Calculated properties

two-atom system of uncharged Hf and Hg in free space, lowest state found, E(AB) − E(A) − E(B); scalar-relativistic r2SCAN (remark: not checked against measurements); energy relative to the separated atoms at R = 1 Å 313.9 eV
an isolated pair of neutral Lu and Hg atoms, lowest electronic state found, relative to the separate atoms; scalar-relativistic CCSD(T) (remark: not checked against measurements); energy relative to the separated atoms at R = 0.9 Å 502.1 eV; energy relative to the separated atoms at R = 1 Å 307.7 eV; energy relative to the separated atoms at R = 1.1 Å 194.0 eV; energy relative to the separated atoms at R = 1.2 Å 125.2 eV; energy relative to the separated atoms at R = 1.3 Å 82.26 eV; energy relative to the separated atoms at R = 1.4 Å 54.86 eV